## orthorhombic CoNiGe4 [Fmmm], tin substituting for germanium, site fraction 1/16
optB88-vdW results
remark: doubtful: it includes the strain energy of another functional's geometry
substitution energy: 0.22 eV

## tetragonal HfGeO4 [I4_1/a], copper substituting for germanium, site fraction 1/4
GGA-PBEsol results
net spin moment of the cell: 1 μB
largest spin moment on one atom: 0.350 μB

## CdGeP2 chalcopyrite, silicon substituting for phosphorus, site fraction 1/16
GGA-PBEsol results
remark: doubtful
net spin moment of the cell: 0.403 μB
largest spin moment on one atom: 0.082 μB

## monoclinic Ta4MoS3Se7 [Cm]
r2SCAN+D3(BJ) results
lattice constant a: 5.854 Å
lattice constant b: 3.380 Å
lattice constant c: 31.69 Å

## tetragonal AgCd2GaS4 [I-42m]
PET-OMAD-S (machine-learned potential) results
bulk modulus: 63 GPa

## orthorhombic Ru5Pt2(010) surface [Immm], t_film = 9.5 Å
vdW-DF results
calculated band gap: 0.00 eV

## MgInVCl6 [P312], (11-20) surface, 9.5 Å film
GGA-PBEsol results
density of states within about 0.2 eV of the Fermi level: 0.464 states/eV per atom
spin polarisation near the Fermi level: 100 %

## tetragonal IrAl3(100) surface [P4_2/mnm], t_film = 6.5 Å
v2-sregTM results
density of states within about 0.2 eV of the Fermi level: 0.427 states/eV per atom